Compound; Space group; Method; Remark; Magnetic moment [μ_B/atom]
CoNi12Ga3; P4/mmm; DFT (PBEsol); -; 0.37
MnRu2Sb; Fm-3m; HSE06 hybrid DFT; -; 1.06
FeB2; P6/mmm; DFT (PBEsol); -; 0.21
Sr3HfMn2O9; P-3m1; rSCAN; -; 0.00
B2 MnNi; -; PBEsol+SOC; -; 2.15
RbNaRuF6; P312; DFT (PBEsol); -; 0.22
CoNi4Cu2; C2/m; WC; -; 0.52
SrPbLa2CoTe2O12; R3; HSE06 hybrid DFT; doubtful: two programs disagree under PBEsol; 0.16